First-principles data

crystal; case; functional; remark; result
2×1-reconstructed silicon (100) surface with each dimer capped by one OH and one H, every OH at the same end along the row; reaction O-H* + AlCl3 → O-AlCl2* + HCl (first ligand exchange), calculated in a cell of 1.18 square nanometers; r2SCAN+rVV10; its k-points omit Γ, so the gap may be too wide; "ε_HOMO of the starting slab relative to the vacuum level -4.94 eV; vacuum-referenced LUMO level of the slab prior to the reaction -3.39 eV; position of the slab's highest filled level on the vacuum scale following the reaction and release of any volatile product -5.84 eV"
α-quartz SiO2(0001) with 9.7 geminal silanols per nm²; "etch step (*O)Si(OH)3 + H2O(g) + H2O(g) → *OH + H2O(g) + Si(OH)4(g) (H2O breaking the last Si-O back bond, with a second H2O as the proton's relay; once the site has reacted with 1 H2O), 1.44 nm² cell"; r2SCAN+rVV10; -; "position of the slab's highest filled level prior to reaction, with the vacuum level set to zero -7.94 eV; E_LUMO − E_vac of the slab before reaction -1.64 eV; change Δp in the outward component of the cell's electric dipole moment from the starting surface to the activated complex -0.01 e Å"